Simulation summary

BLYP gives BaHfSi₃O₉ in #188 (-0.8% biaxial strain in the (0001) plane) a directionally averaged hole effective mass (harmonic mean) of 2.916 mₑ.
LAK gives InAlO₃ in #140 (remark: doubtful) a directionally averaged hole effective mass (harmonic mean) of 2.227 mₑ.
LDA gives ZrGe₃Si₂N₈ in #6 (remark: doubtful) a directionally averaged hole effective mass (harmonic mean) of 1.588 mₑ.
r²SCAN predicts that iridarsenite (IrAs₂) (remark: doubtful) has a directionally averaged hole effective mass (harmonic mean) of 0.491 mₑ.
PBEsol gives Si5C4Ge in I-4 a directionally averaged hole effective mass (harmonic mean) of 0.628 mₑ.
PBE+D3(BJ) gives ordered GaTe₀.₅Se₀.₅ in #156 (-0.8% biaxial strain in the (0001) plane) a directionally averaged hole effective mass (harmonic mean) of 0.149 mₑ, a ΔE vs. the undeformed cell of 1.184 meV per atom and an average in-plane stress (tensile positive) of -0.785 GPa.
PBE predicts that GdInGa₂O₆ in #8 (remark: doubtful) has a directionally averaged hole effective mass (harmonic mean) of 2.506 mₑ.
PBEsol predicts that HfPt₃S₈ in #12 has a directionally averaged hole effective mass (harmonic mean) of 0.984 mₑ.
PBE gives Sc2InAlN4 in C2/m (+3% shear strain between [100] and [010]) a directionally averaged hole effective mass (harmonic mean) of 0.630 mₑ, a ΔE vs. the undeformed cell of 2.513 meV per atom and a tangential stress of 2.407 GPa.
r²SCAN predicts that ZnSiN2 in R3m has a directionally averaged hole effective mass (harmonic mean) of 0.626 mₑ.
LDA predicts that Cd₆SeSTe₄ in #143 (+2.4% uniaxial strain along [1-100]) (remark: doubtful: the gap is so narrow that the bands may be inverted) has a directionally averaged hole effective mass (harmonic mean) of 0.126 mₑ.
PBE+D3(BJ) predicts that ordered AlTe₀.₂₅Se₀.₅S₀.₂₅ in #156 has a directionally averaged hole effective mass (harmonic mean) of 0.318 mₑ.
PBE+D4 gives K₂NaGaP₂ in #72 (+3% uniaxial strain along [010]) (remark: doubtful) a directionally averaged hole effective mass (harmonic mean) of 0.514 mₑ.
r²SCAN predicts that Y₂GeSiO₇ in #8 (+0.5% biaxial strain in the (010) plane) (remark: doubtful) has a directionally averaged hole effective mass (harmonic mean) of 3.040 mₑ.
GFN1-xTB (tight binding) gives a 2D slab of W₂MoS₄Se₂ (remark: doubtful) a directionally averaged hole effective mass (harmonic mean) of 0.845 mₑ.
r²SCAN predicts that Pb3HfTi2O9 in Cmmm (at 2 GPa) (remark: doubtful) has a directionally averaged hole effective mass (harmonic mean) of 0.484 mₑ.